{"compound": "Ni3PdGeSi3", "space_group": "Pm, No. 6", "method": "GGA-PBE", "ΔH_f [eV per atom]": -0.4}
{"compound": "HfTaSi2", "space_group": "Pmmm", "method": "r²SCAN", "ΔH_f [eV per atom]": -0.3}
{"compound": "AuNi6Mg2K4", "space_group": "R-3m, No. 166", "method": "GGA-PBE", "ΔH_f [eV per atom]": 0.4}
{"compound": "Li2AgBi", "space_group": "Cmcm", "method": "PBEsol+D3", "ΔH_f [eV per atom]": -0.3}
{"compound": "CoRuSi4", "space_group": "R-3m, No. 166", "method": "DFT-LDA", "ΔH_f [eV per atom]": -0.5}
{"compound": "B5P3N2", "space_group": "R3m, No. 160", "method": "DFT-LDA", "ΔH_f [eV per atom]": -0.4}
{"compound": "Ge2SbGaSe5", "space_group": "P3m1, No. 156", "method": "GGA-PBEsol", "remark": "doubtful: it includes the strain energy of another functional's geometry", "ΔH_f [eV per atom]": -0.3}
{"compound": "Sn2NiPd", "space_group": "Pmn2_1, No. 31", "method": "vdW-DF", "ΔH_f [eV per atom]": -0.2}
{"compound": "O-form P2O5", "method": "GGA-PBE", "remark": "doubtful: it includes the strain energy of another functional's geometry", "ΔH_f [eV per atom]": -1.9, "measured": "formation enthalpy -3096 kJ/mol for P4O10 (orthorhombic, 298 K)"}
{"compound": "Ti2PbCaO6", "space_group": "P4/mmm, No. 123", "method": "SevenNet-l3i5 (machine-learned potential)", "ΔH_f [eV per atom]": -2.7}
{"compound": "BiNbO4", "space_group": "Cmmm", "method": "GGA-PBEsol", "ΔH_f [eV per atom]": -2.1}
{"compound": "FeMnCr4B4", "space_group": "P4/m, No. 83", "method": "GGA-PBEsol", "ΔH_f [eV per atom]": -0.5}
{"compound": "Mn5Rb2As4", "space_group": "Cmcm, No. 63", "method": "GGA-PBE", "ΔH_f [eV per atom]": -0.2}
{"compound": "Ga3AlAs3Bi", "space_group": "Amm2, No. 38", "method": "PET-OMAD-S+D3(BJ) (machine-learned potential)", "ΔH_f [eV per atom]": -0.1}
{"compound": "Zn2Li2NP", "space_group": "R3m, No. 160", "method": "SevenNet-0 (machine-learned potential)", "ΔH_f [eV per atom]": -0.3}
{"compound": "Cu2BaAs2", "space_group": "C2/m, No. 12", "method": "PET-OMat-S (machine-learned potential)", "ΔH_f [eV per atom]": -0.5}
{"compound": "Fe8MoW3", "space_group": "P3m1, No. 156", "method": "GGA-PBE", "remark": "doubtful", "ΔH_f [eV per atom]": 0.0}
{"compound": "SnTiCu", "space_group": "P6_3mc, No. 186", "method": "GGA-PBEsol", "remark": "doubtful: it includes the strain energy of another functional's geometry", "ΔH_f [eV per atom]": -0.3}
{"compound": "Ga2NAs", "space_group": "R3m, No. 160", "method": "GGA-PBEsol", "ΔH_f [eV per atom]": -0.1}
{"compound": "VPt2Se6", "space_group": "P-3m1", "method": "DFT-LDA", "ΔH_f [eV per atom]": -0.4}
{"compound": "BaTi2HfO6", "space_group": "P4/mmm", "method": "GGA-PBEsol", "ΔH_f [eV per atom]": -2.9}
{"compound": "AlRuLa2O6", "space_group": "P4/mmm, No. 123", "method": "GGA-PBE", "remark": "doubtful: it includes the strain energy of another functional's geometry", "ΔH_f [eV per atom]": -2.7}
{"compound": "TiSnSr2O6", "space_group": "I4/m, No. 87", "method": "GGA-PBE", "ΔH_f [eV per atom]": -2.6}
{"compound": "ScAlO3", "space_group": "P3m1, No. 156", "method": "rSCAN", "remark": "doubtful: it includes the strain energy of another functional's geometry", "ΔH_f [eV per atom]": -3.5}
{"compound": "B2NP", "space_group": "P3m1", "method": "GGA-PBE", "ΔH_f [eV per atom]": -0.2}
{"compound": "Zn6HgMgS8", "space_group": "P3m1, No. 156", "method": "PET-MAD-S 1.6 (machine-learned potential)", "ΔH_f [eV per atom]": -1.0}
{"compound": "CdZnO2", "space_group": "P3m1", "method": "GGA-PBE", "ΔH_f [eV per atom]": -1.2}
{"compound": "Mn2ScYO6", "space_group": "P-3m1, No. 164", "method": "GGA-PBE", "remark": "doubtful: it includes the strain energy of another functional's geometry", "ΔH_f [eV per atom]": -2.6}
{"compound": "VTaO5", "space_group": "I4mm, No. 107", "method": "r²SCAN", "remark": "doubtful: it includes the strain energy of another functional's geometry", "ΔH_f [eV per atom]": -2.6}
{"compound": "In7PAs5Sb", "space_group": "R3m, No. 160", "method": "PBEsol+D3(BJ)", "remark": "doubtful: it includes the strain energy of another functional's geometry", "ΔH_f [eV per atom]": -0.1}
{"compound": "Pt4SiGe3", "space_group": "R3", "method": "r2SCAN+rVV10", "remark": "doubtful: it includes the strain energy of another functional's geometry", "ΔH_f [eV per atom]": -0.4}
{"compound": "AsGa3N4", "space_group": "P3m1, No. 156", "method": "GGA-PBE", "ΔH_f [eV per atom]": 0.0}